DFT results

Task: estimate the LAK on r2SCAN geometries result for an O atom (bonded to 2 In, 1 Ga and 1 Zn at 1.87 to 2.36 Å) in InGaZnO₄ in a low-density amorphous state at 5.24 g/cm³ (pristine, quenched model 4) (remark: such values missed their lab check; a learned potential made the glass).
Answer: C_Q(¹⁷O) 2.85 MHz